DFT results

formula  case  theory  d_min(I–Ir), adsorbate I to surface Ir [Å]
atomic I adsorbed on Ir(111) precovered with 1.9 (EtCp) per nm²  1.61 nm² cell  rev-vdW-DF2  2.77